Calculated properties

A (11-20) slab of F2KNa [R-3m] (film 3.5 angstroms in thickness) was studied in PBEsol, where its electron affinity equals 1.06 eV.
The (11-20) surface of Si2GeSn [P3m1] (4.0 Å film, hydrogen-capped) was studied in PBEsol, where its electron affinity equals 2.95 eV.
A (110) slab of HfO4Zr [I41/a] (film 3.6 angstroms in thickness) was studied in vdW-DF-cx, where its electron affinity equals 2.37 eV.
The (11-20) surface of InBAs2 [R3m] (7.6 Å film) was studied in LDA, where its electron affinity equals 4.48 eV.